Calculated properties

According to r²SCAN+rVV10//rev-vdW-DF2, ScBr3 on Al/Sc-terminated Al3Sc(111) with 8.6 preadsorbed CH3 per nm² (1.16 nm² cell) (remark: the same calculation in rev-vdW-DF2 missed its lab check on clean surfaces; the layer rearranges into a higher form than its reference, and a lower one may exist; it binds differently on the clean surface) has a change in adsorption energy from the clean surface (positive if weaker) of 1.80 eV.
According to GGA-PBEsol, diffusion of self-interstitial Al in the plane of the Σ3 (112)/[1-10] symmetric tilt GB in IrAl (CsCl prototype) (remark: not checked against measurements) has a segregation energy from the same defect in bulk IrAl (negative if bound) of -2.75 eV.
At the HSE06-D3(BJ)//r²SCAN+rVV10 with a CCSD(T) cluster correction level, the etch step (*Ge)2(*GeH)GeH + F2(g) → (*Ge)2(*GeH)GeF + HF(g) (F2 replacing H) on hydrogen-passivated Ge(100)-2×1 surface with one hydrogen atom on each dimer atom (1.28 nm² cell) (remark: r2SCAN+rVV10 missed its lab check on barriers; a lower path may exist; for an etchant aimed at that atom, though a free one may go elsewhere; no saddle was found; the molecule's second half may instead land elsewhere or escape) shows an overall barrier (largest rise from any state to a later one, desorption included) of 0.16 eV.
At the HSE level, C on O's site with added H near the interface of amorphous Al2O3 on bixbyite In2O3(001) (0.4 Å into the amorphous Al2O3 from interface 1) (remark: one site in one model; one charge is only metastable; includes a wider rearrangement of the stack; this method missed its lab check) shows a transition level above valence band of bixbyite In2O3 (+3/+2) of 3.00 eV and a transition level above valence band of bixbyite In2O3 (+2/+1) of 2.84 eV.